Simulation summary

transition-state theory on HSE06-D3(BJ)//r2SCAN+rVV10 run on NH₂/NH-terminated amorphous Si₃N₄ (4.3 NH₂/nm², 4.3 NH/nm²), reaction [C4H7O2]* + MoO2Cl2 → Cl* + [C4H7O2]MoO2Cl at a full inhibitor layer of butanoic acid (bound by nPrCOOH + NH2* → C4H7O2* + NH3; 4.3 per nm²), 1.16 nm² surface unit cell, gas-phase pressure of 10 Pa (remark: not checked against measurements; a higher saddle may lie on the way; from a constrained structure, not a true saddle; its edge-sharing tetrahedra may be unusually reactive; one patch of a glass that a learned potential made; other bonds change too; the slab has a lower form; the true top may be higher; with estimated vibrations) finished: log10 k_fwd (k_fwd in s⁻¹, adsorbed reactant) at 400 °C = -12.6
transition-state theory on rev-vdW-DF2//r2SCAN+rVV10 run on bare Ru(0001), reaction Ru(cymene)(chd) → Ru(cymene)* + chd* (Ru(cymene)(chd) = (1,3-cyclohexadiene)(p-cymene)ruthenium) at a full inhibitor layer of acetic acid (bound by AcOH → C2H3O2* + ½ H2; 7.6 per nm²), 1.57 nm² cell, gas at 10 Pa (remark: not checked against measurements; a surface atom is drawn up, over an unknown barrier; from a constrained structure, not a true saddle; the inhibitors move aside, over an unknown barrier; with estimated vibrations) finished: log10 k_fwd (k_fwd in s⁻¹, adsorbed reactant) at 250 °C = -54.0